According to PET-MAD-S 1.6+D3(BJ) (machine-learned potential), V2S5 (P21/m) has an E_form of -0.7 eV atom⁻¹. According to PBEsol, Sn4PbSe5 (I4/m) (at 4 gigapascals) (remark: without LO-TO splitting) has a highest optical phonon frequency at Γ of 144 cm^-1.